{"compound": "La4AgZn3", "space_group": "P4/mmm", "system": "Mg substituting for Ag, 1 in 4", "method": "WC", "remark": "doubtful: it includes the strain energy of another functional's geometry", "substitution energy [eV]": 0.2}
{"compound": "tetragonal La2PdZnAs2O2", "space_group": "P-4m2", "system": "As-site Sn, 1-in-8 replacement", "method": "MACE-MPA-0 (machine-learned potential)", "substitution energy [eV]": 0.4}
{"compound": "orthorhombic CaAl2Se4", "space_group": "Cccm", "system": "Al-site In, 1-in-12 replacement", "method": "r²SCAN+D4", "substitution energy [eV]": 1.1}
{"compound": "Zr2BrCl5", "space_group": "Amm2", "system": "Te substituting for Br, 1 in 4", "method": "MS1", "remark": "doubtful: it includes the strain energy of another functional's geometry", "substitution energy [eV]": 1.0}
{"compound": "Ga7P6As", "space_group": "Cm", "system": "Sb substituting for P (site 1 of 6), 1 in 12", "method": "r²SCAN+D4", "remark": "doubtful: it includes the strain energy of another functional's geometry", "substitution energy [eV]": 1.0}
{"compound": "hexagonal Pt2B", "space_group": "P63/mmc", "system": "Pt-site Sb, 1-in-16 replacement", "method": "r²SCAN", "substitution energy [eV]": 0.8}
{"compound": "Zr10FeSb5", "space_group": "C2", "system": "Sc substituting for Zr (6-fold site), 1 in 20", "method": "r²SCAN", "remark": "doubtful: it includes the strain energy of another functional's geometry", "substitution energy [eV]": -0.1}
{"compound": "tetragonal In6P5As", "space_group": "P-4m2", "system": "P-site C (site 2 of 3), 1-in-10 replacement", "method": "LDA", "remark": "doubtful: it includes the strain energy of another functional's geometry", "substitution energy [eV]": 3.5}
{"compound": "Nb2Tl5S4Cl9", "space_group": "Immm", "system": "Sn substituting for Tl (6-fold site), 1 in 10", "method": "GGA-PBEsol", "substitution energy [eV]": 1.3}
{"compound": "Ga7P4Sb3", "space_group": "Cm", "system": "Si substituting for Sb (site 1 of 3), 1 in 9", "method": "GGA-PBEsol", "substitution energy [eV]": 0.1}
{"compound": "hexagonal Ti3Al (trititanium aluminide)", "space_group": "P63/mmc", "system": "Al-site Ir, 1-in-6 replacement", "method": "rSCAN", "remark": "doubtful: it includes the strain energy of another functional's geometry", "substitution energy [eV]": -0.1}
{"compound": "tetragonal BaPt2Ga2", "space_group": "I4/mmm", "system": "Ba-site Sr, 1-in-5 replacement", "method": "SG4", "remark": "doubtful: it includes the strain energy of another functional's geometry", "substitution energy [eV]": -0.2}
{"compound": "monoclinic ordered Rb1.5K0.5AgSb", "space_group": "Pm", "system": "K-site Ba, 1-in-4 replacement", "method": "GGA-PBEsol", "remark": "doubtful", "substitution energy [eV]": -0.1}
{"compound": "L12 FePd3", "space_group": "Pm-3m", "system": "Pd-site Na, 1-in-24 replacement", "method": "optPBE-vdW", "remark": "doubtful: it includes the strain energy of another functional's geometry", "substitution energy [eV]": 0.7}
{"compound": "monoclinic Pd5Au2Te", "space_group": "C2/m", "system": "Pd-site Cu (next to 8 Pd and 4 Te), 1-in-20 replacement", "method": "GGA-PBEsol", "substitution energy [eV]": 0.0}
{"compound": "6R-tantalum disulfide", "space_group": "R3m", "system": "Ta-site Na (site 2 of 2), 1-in-8 replacement", "method": "optB86b-vdW", "remark": "doubtful: it includes the strain energy of another functional's geometry", "substitution energy [eV]": 3.7}
{"compound": "triclinic Zr7C2N5", "space_group": "P-1", "system": "N-site S (site 1 of 3), 1-in-10 replacement", "method": "r²SCAN+D3(BJ)", "remark": "doubtful: it includes the strain energy of another functional's geometry", "substitution energy [eV]": 1.8}
{"compound": "tetragonal NiAl5", "space_group": "I4/mcm", "system": "Al-site Si (10-fold site), 1-in-40 replacement", "method": "HSE", "substitution energy [eV]": 0.5}
{"compound": "beta-strontium orthosilicate", "space_group": "P21/c", "system": "Sr-site Rb (8-fold site), 1-in-8 replacement", "method": "BLYP", "remark": "doubtful: it includes the strain energy of another functional's geometry", "substitution energy [eV]": 4.8}
{"compound": "PdGa5", "space_group": "I4/mcm", "system": "Au substituting for Pd, 1 in 4", "method": "MS1", "remark": "doubtful: it includes the strain energy of another functional's geometry", "substitution energy [eV]": 1.2}
{"compound": "Ca3Sn2O7", "space_group": "Cmc21", "system": "N substituting for O (next to 2 Ca and 2 Sn), 1 in 14", "method": "r²SCAN", "substitution energy [eV]": 5.1}
{"compound": "rhombohedral Ga7Te10", "space_group": "R32", "system": "Ga-site Li (site 2 of 3), 1-in-14 replacement", "method": "LDA", "remark": "doubtful: it includes the strain energy of another functional's geometry", "substitution energy [eV]": -0.8}
{"compound": "Cu3AsSe4", "space_group": "I-42m", "system": "S substituting for Se, 1 in 16", "method": "optB88-vdW", "remark": "doubtful: it includes the strain energy of another functional's geometry", "substitution energy [eV]": -0.4}
{"compound": "beta-PbO2", "space_group": "P42/mnm", "system": "H substituting for O, 1 in 16", "method": "GGA-PBEsol", "substitution energy [eV]": 2.0}